Simulation summary

1. H/Si(110) at a coverage of one H on every top-layer Si atom, etch step (*Si)(*SiH)2SiH + CF3(g) → (*Si)(*SiH)2Si• + CHF3(g) (CF3• taking H), 1.25 nm² cell: r2SCAN+rVV10 (remark: its k-points omit Γ, so the gap may be too wide) vacuum-referenced energy of the slab's lowest unoccupied state after reaction and desorption of any volatile product -3.87 eV
2. dimerized Ge(100)-(2×1) with one terminal Ge-H bond per dimer atom, etch step (*Ge)2(*GeH)GeH + HCl(g) → (*Ge)2(*GeH)GeCl + H2(g) (HCl replacing H), 1.28 nm² cell: r2SCAN+rVV10 (remark: its k-points omit Γ, so the gap may be too wide) vacuum-referenced energy of the slab's lowest unoccupied state after reaction and desorption of any volatile product -3.83 eV